First-principles data

DFT-HSE06 gives La3RhPt2In3 (10-10) (P-62m) (d_slab = 13.3 Å) an average DOS within approximately ±0.2 eV of the Fermi level of 0.548 states/eV per atom. vdW-DF3-opt2 gives TaNi5 (C2/m) an average DOS within approximately ±0.2 eV of the Fermi level of 0.788 states/eV per atom.